[r2SCAN meta-GGA] PdAgF4(001) surface [P2_1/c], 11.2 Å film: specific surface energy = 0.36 J m-2
[r2SCAN meta-GGA] FeCo2 [P4/mmm], neutral vacancy on the Fe sublattice (V_Fe), 24-atom cell: mean outward relaxation of the nearest neighbours around the defect = -0.015 Å, largest host-atom relaxation distance = 0.059 Å
[HSE06 hybrid DFT] PtNi3CuAl3 [P4mm], Rh substituting for Pt, 1 in 4: average DOS within approximately ±0.4 eV of the Fermi level = 0.295 states/eV per atom
[DFT (PBEsol)] Fe6GaGe [P-6m2], neutral vacancy on the Fe sublattice (V_Fe) (site 2 of 2), 24-atom cell: average DOS within approximately ±0.4 eV of the Fermi level = 0.831 states/eV per atom, spin polarization around the Fermi energy = -18.91 %, net spin magnetic moment per cell = 35.51 Bohr magnetons, max. atomic spin moment ms = 2.199 Bohr magnetons